Calculated properties

| Compound | Symmetry | Case | Theory | Remark | Conduction-band effective mass [m₀] |
|---|---|---|---|---|---|
| SnGe5SeTe5 | No. 8 | uniaxially strained by +1.5% along [001] | DFT (r2SCAN) | - | 0.21 |
| HgZn6Te7 | R3m | - | DFT-PBEsol | - | 0.06 |
| Ti2ScNaO6 | No. 146 | - | hybrid DFT (HSE06) | doubtful | 1.52 |
| Sb2OS2 | No. 12 | - | DFT (LDA) | - | 0.37 |
| C20H8N2S4 | No. 4 | at 6 GPa | rev-vdW-DF2 | - | 5.27 |
| perovskite MnTlF3 | - | uniaxially strained by +2% along [001] | LDA+U | - | 0.45 |
| Ga5InP6 | No. 25 | - | DFT-PBEsol | doubtful | 0.19 |
| NaC9H7O7 | No. 2 | uniaxially strained by -1.5% along [001] | DFT-PBEsol | doubtful: two programs disagree under PBEsol | 6.12 |
| BiSrPbSbO6 | No. 216 | - | DFT (r2SCAN) | - | 0.35 |
| N | C2/m | at 2 GPa | r2SCAN+D3(BJ) | - | 1.56 |
| Bi2Ba5OSe | No. 123 | - | DFT-PBEsol | - | 0.19 |
| HgCdCu4I8 | No. 38 | - | DFT-PBEsol | - | 0.20 |